Computed values

formula & symmetry & case & functional & remark & result \\
\hline
2H-WS$_2$ & - & V$_{\mathrm{S}}$–N$_{\mathrm{S}}$ pair, 2H polytype, at the measured lattice, charge -1, C1 symmetry, local vibrational mode: the 2nd highest of 4 & r2SCAN & - & vibrational frequency in the harmonic approximation 611 cm-1; localised-mode wavenumber in the harmonic approximation for ¹⁵N rather than ¹⁴N on the defect's N site 591 cm-1 \\
C & Fd-3m & O on C's site next to O on C's site, charge +1, spin 1/2, about Cs symmetry, nucleus: C with 4 C at 1.47 to 1.55 Å, 1.47 Å from the atom with the most spin, mean of 2 alike & r2SCAN on HSE06 geometries & - & N↑ − N↓ in the atom's Voronoi cell -0.007 electrons \\
amorphous Ga-Zn-O with Ga:Zn = 2:1 & - & O atom (bonded to 3 Ga; 3.32 Å from the defect) at an O vacancy (charge +2; the missing O was bonded to 2 Ga and 2 Zn; nearest metals Ga at 2.2 Å, Zn at 2.4 Å, Ga at 2.4 Å, Zn at 2.7 Å and Zn at 2.8 Å) & LAK on r2SCAN geometries & such values missed their lab check; a learned potential made the glass & ¹⁷O C_Q 4.99 MHz \\
amorphous In-Ga-O with In:Ga = 2:1 & - & O atom (of a hydroxyl; neighbours Ga at 1.91 Å (which has 4 O), Ga at 1.95 Å (5 O); H at 1.016 Å; 1.02 Å from the defect) at interstitial H (charge +1; as a hydroxyl; nearest metals Ga at 2.3 Å, Ga at 2.5 Å, In at 2.7 Å, In at 3.1 Å and In at 3.3 Å), 1 eV broadening, energy scale calibrated to ZnO's measured peak & r2SCAN with a full core hole & not checked against measurements; a learned potential made the glass; includes a lasting rearrangement of the glass & maximum cross-section σ$_{max}$ of the 1st of 3 O K-edge absorption peaks 0.74 Mb; maximum cross-section σ$_{max}$ of O K-edge absorption peak 2 of 3 0.72 Mb; O K-edge XANES intensity at the top of peak 3 of 3 (as a cross section) 1.50 Mb \\
amorphous Ga-Zn-O with Ga:Zn = 1:5 & - & O atom (neighbours Ga at 1.82 Å (which has 4 O), Zn at 1.97 Å (4 O), Zn at 2.04 Å (4 O), Zn at 2.07 Å (4 O)), defect-free, quenched sample 5, 1 eV broadening, energy scale calibrated to ZnO's measured peak & r2SCAN with a full core hole & not checked against measurements; a learned potential made the glass & σ$_{peak}$ of the O K-edge absorption (single peak) 1.21 Mb \\
α-AlF$_3$(01-12) with an added AlF$_3$ monomer & - & reaction Al(CF3COO)3* → Al(CF3COO)3(g) at the added Al atom (originally bonded to 5 F), 1.92 nm² cell & rev-vdW-DF2//r2SCAN+rVV10 & not checked against measurements; a state may be metastable & energy cost of releasing the etch product from the surface into the gas phase 3.69 eV \\
B diffusion along the Σ7 (321)[-111] symmetric tilt grain boundary in bcc Mo & - & - & r2SCAN & this method missed its lab check & segregation energy, E$_{seg}$, with respect to the most stable bulk site in Mo (negative for attraction) -2.86 eV \\
amorphous In-Ga-O with In:Ga = 3:1 & - & nearest metal to an H on metal at an O vacancy holding two H (charge +2) & HSE06 ΔSCF on r2SCAN geometries & not checked against measurements; a learned potential made the glass; some sites include a lasting rearrangement of the glass & 1σ width of the Ga 2p core-level shift (CLS) distribution for the 5 sites where that species is Ga 0.29 eV \\
ZnO in the P63mc structure containing 5.9×10²⁰ thallium impurities per cubic centimeter on 1.39% of the zinc lattice positions & - & periodic array of neutral dopants, at the undoped r2SCAN lattice, no spin-orbit coupling & LAK on r2SCAN geometries & not checked against measurements; its carriers are neither clearly free nor bound & spin magnetic moment per dopant atom 0.85 Bohr magnetons; Tl magnetic moment 0.22 Bohr magnetons; moment carried by the atoms neighbouring thallium 0.39 Bohr magnetons \\
MgO & Fm-3m & Co on Mg's site, charge 0, spin 3/2, about D2h symmetry, nucleus: Co with 6 O at 2.12 to 2.13 Å, part of the defect and with the most spin & HSE06 & transition-metal guests' couplings missed their lab check; the orbital term is left out, and may be large & ⁵⁹Co isotropic hyperfine parameter a -169 MHz; b(⁵⁹Co) (defined by A$_∥$ = a + 2b) -32.6 MHz \\
monoclinic Ga$_2$O$_3$ & - & point defect Se$_{\mathrm{O}}$, threefold (two octahedral Ga neighbors) O site, charge +2, Se relaxed off the site, no free-carrier scattering, 1e20 defects/cm³, 300 K, relaxation-time approximation & r2SCAN + T-matrix and Boltzmann transport & this method missed its lab check on dopants that give free carriers; the defect's scattering is probably a little low & frequency at which the cumulative κ$_L$ reaches 50% of its total 1.9 THz; phonon mean free path at 50% cumulative thermal conductivity 68 nm \\
F diffusion toward the bulk at the Ru/Si-terminated (110) face of RuSi in the CsCl-type structure & - & the most weakly bound atom of an adsorbed layer of 9.6 F atoms/nm² (7 per cell), with the others left on the surface, from its most stable site up to 2.15 Å deep to that 2.15 to 4.3 Å deep & r2SCAN+rVV10 on rescaled rev-vdW-DF2 geometries & not checked against measurements; a host atom moved far off its site; metastable, as a structure with a displaced host atom lies over 1 eV lower; the saddle leads to a state with a displaced host atom; not the effective barrier, as the route passes a lower minimum that would trap the atom & energy of the saddle point relative to the starting site, without zero-point energy 0.22 eV \\
orthorhombic perovskite PbZrO$_3$ & Pbam & point defect Hf$_{\mathrm{Pb}}$, on the 4g site with 4 O neighbours at a mean 2.50 Å & r2SCAN with HSE06 band edges & a further charge may be stable & highest stable charge state 2 e; minimum stable charge state -1 e \\
post-reactive complex for ReCl$_5$ + SiH$_2$Cl$_2$ → ReHCl$_4$ + SiHCl$_3$ (ligand exchange, gas phase) & - & triplet & PW6B95-D3(BJ)//ωB97X-D3(BJ) & not checked against measurements; strong spin-orbit coupling is left out & enthalpy at 298 K with respect to the infinitely separated reactants -39.9 kJ/mol \\
SiH$_3$N(CH$_3$)$_2$ adsorbed on the Si-terminated (10-12) face of NbSi$_2$ after preadsorption of 3.9 N(CH$_3$)$_2$ species per nm² & - & 1.53 nm² cell & rev-vdW-DF2 & an adsorbed state may be short-lived & d(C–N) in the adsorbate 1.45 Å; d(N–Si) in the adsorbate 1.73 Å; maximum Si-H bond length within the adsorbate 1.50 Å \\
Si(111), with one CH3 on each top Si atom & - & etch step (*Si)3Si(CH3) + HCl(g) → (*Si)3SiCl + CH4(g) (HCl replacing CH3), 1.15 nm² cell & HSE06-D3(BJ)//r2SCAN+rVV10 with a CCSD(T) cluster correction & not checked against measurements & reactant adsorption energy (negative if bound) -0.13 eV; reaction energy ΔE$_r$ (free reactants → free products) -1.26 eV; reaction energy from separated reactants to adsorbed products -1.36 eV; energy required to desorb the volatile reaction product 0.10 eV \\